First-principles data

| Crystal | Space group | System | Method | Remark | Result |
|---|---|---|---|---|---|
| anatase TiO2 with 1 Dy for Ti and 1 Ta for Ti in 16 formula units | - | lowest arrangement found, stress-free, space group P1, the ideal anatase cell's axes a ≤ b, single domain at 0 K and fixed strain | PBEsol | the same calculation in r2SCAN+rVV10 missed its lab check; the cell is polar, so this may be a frozen ferroelectric's response | directionally averaged static relative permittivity ε$_{r}$ 50.3; static dielectric constant along a 58.3; static permittivity ε$_{b}$ 63.9; static ε$_{r}$ along c 28.7 |
| IrAl | Pm$\bar{3}$m | randomly distributed N interstitials, 11.8 per 100 lattice sites, initial site selected by a machine-learning potential | PBEsol | the interstitials may not be on their most stable site; many interstitials left their starting site | r.m.s. atomic displacement √⟨u²⟩ relative to the lattice sites 0.26 angstrom; ε$_{max}$, largest principal strain against the volume-matched perfect crystal, in any cell, ±2 pp 2.3 %; average interstitial–Al coordination number 2.5; average interstitial–Ir coordination number 2.2 |
| a-GaZnO (Ga:Zn = 2:1) | - | Ga atom (bonded to 4 O; 2.53 Å from the defect) at interstitial H (charge -1; as a hydroxyl; nearest metals Ga at 2.5 Å, Zn at 2.5 Å, Ga at 2.5 Å, Ga at 2.7 Å and Ga at 2.8 Å) | HSE06 on r²SCAN geometries | such values missed their lab check; a learned potential made the glass; metals trap two of the electrons | ⁷¹Ga quadrupole coupling C_Q (eQV_zz/h) 27.1 MHz |
| (10$\bar{1}$0) face of α-quartz SiO$_{2}$ carrying 7.6 vicinal silanol groups per nm² | - | etch step (*O)2Si(OH)2 + H2O(g) → (*O)Si(OH)3 + *OH (H2O breaking the Si-O back bond, with a neighbouring group of the surface as the proton's relay; once the site has reacted with 1 H2O), in-plane cell area of 1.31 nm² | transition-state theory on HSE06-D3(BJ)//r²SCAN+rVV10 with a ωB97M-V cluster correction | r2SCAN+rVV10 missed its lab check on barriers; a higher saddle may lie on the way | log10 reaction rate (s⁻¹ per free site, from gas, 1 Torr, 25 °C) -18.5; log10 reaction rate (s⁻¹ per free site, from gas, 1 Torr, 250 °C) -10.2; log10 reaction rate (s⁻¹ per free site, from gas, 1 Torr, 600 °C) -5.7; base-10 logarithm of the first-order rate constant in s⁻¹ for reaction of the adsorbed reactant at 25 °C -16.9; base-10 logarithm of the first-order rate constant in s⁻¹ for reaction of the adsorbed reactant at 250 °C -4.8; base-10 logarithm of the first-order rate constant in s⁻¹ for reaction of the adsorbed reactant at 600 °C 1.7 |
| a-InGaO (In:Ga = 1:5) | - | Ga atom (bonded to 4 O; 3.19 Å from the defect) at an O vacancy holding two H (charge 0; as two H on metals; the missing O was bonded to 3 Ga; nearest metals Ga at 1.9 Å, Ga at 2.0 Å, Ga at 2.1 Å, Ga at 3.7 Å and Ga at 3.9 Å) | LAK on r²SCAN geometries | such values missed their lab check; a learned potential made the glass | ⁷¹Ga quadrupole coupling C_Q (eQV_zz/h) 9.5 MHz |
| a-InZnO (In:Zn = 1:3) | - | O atom (bonded to 2 In and 2 Zn; 2.59 Å from the defect) at an O vacancy with one H 3.4 Å away (charge -1; as H on metal; the missing O was bonded to 4 Zn; the metals nearest to the vacant site are In at 1.8 Å, Zn at 1.9 Å, Zn at 1.9 Å, Zn at 2.7 Å and Zn at 3.1 Å) | LAK on r²SCAN geometries | such values missed their lab check; a learned potential made the glass; it may ionize in a larger cell; metals trap two of the electrons, and in HSE06 such forms are almost never as stable as charge +1; the sign means little, as η is near 1 | ¹⁷O C_Q -2.71 MHz |
| bulk CdTe (F-43m) in which 3.12% of the cadmium sites are occupied by aluminum (impurity density 4.5×10²⁰ cm⁻³) | - | periodic doping, neutral charge state, lattice vectors held at pristine r2SCAN+rVV10 values, SOC off | r²SCAN | not checked against measurements | Fermi energy measured from the bottom of the conduction band for rigid filling of the undoped host bands with as many electrons 1.003 eV; density of states at the Fermi energy for a rigid-band model of the pristine host with equal electron density 1.9e+21 per eV per cm³ |
| GaSb | F-43m | in uniaxial strain normal to (110), lateral lattice held | RPBE | not checked against measurements | ideal strength with lateral strains fixed at zero (first peak in true stress) 8.20 GPa; engineering strain corresponding to the ideal tensile strength 24 % |